Calculated properties

HSE06 hybrid DFT predicts that the (001) facet of Rh4InSe8 (space group F-43m, no. 216) (5.3 Å film) (remark: doubtful: it includes the strain energy of another functional's geometry) has a surface energy of 0.53 J/m².